Computed values

AgGaGeTe4 (#82) by r²SCAN+rVV10 => shear modulus 18.4 GPa, Young's modulus 46.8 GPa, Poisson ratio 0.27, density 5.86 g/cm³, hydrostatic bulk modulus 33.8 GPa, universal anisotropy index 0.94
Ba2Pd6GaSn (#12) by r2SCAN => shear modulus 26.1 GPa, Young's modulus 70.1 GPa, Poisson ratio 0.34, density 7.97 g/cm³, hydrostatic bulk modulus 70.9 GPa, universal anisotropy index 0.47